Calculated properties

RPBE//r2SCAN+rVV10 predicts that tricarbonyl(1,3-cyclohexadiene)ruthenium adsorbed on bare (110) face of molybdenum (lateral cell area: 1.12 nm²) (remark: not checked against measurements) has an energy change on adsorption of the intact molecule (negative if bound) of -2.45 eV.